DFT results

1. PdAg (P$\bar{6}$m2): DFT-HSE06 (remark: doubtful: it includes the strain energy of another functional's geometry) energy relative to the CuPt type structure 12.94 meV/atom
2. PtAu (Pmmn): MACE-MPA-0 (machine-learned potential) energy relative to the CuPt type structure 15.32 meV/atom